{"formula": "ordered Cd0.2Zn0.8Se0.8S0.2", "sg": "R3m, #160", "xc": "DFT-HSE06", "calculated Eg [eV]": 2.22}